Computed values

1. Ge-doped t-Hf<sub>0.5</sub>Zr<sub>0.5</sub>O<sub>2</sub> (P42/nmc, 6.25% Ge on cation sites), Hf<sub>15</sub>Zr<sub>15</sub>Ge<sub>2</sub>O<sub>64</sub> SQS supercell, one configuration, matched to the polar phase's (111) plane at -1% biaxial strain, own lowest-energy orientation: r2SCAN+rVV10 (remark: the tetragonal cell is distorted, and is tetragonal only on average) effective coordination number of Ge 4.0, mean bond length of Ge 1.785 Å, effective coordination number of Hf 6.3, mean bond length of Hf 2.116 Å, effective coordination number of Zr 6.6, mean bond length of Zr 2.148 Å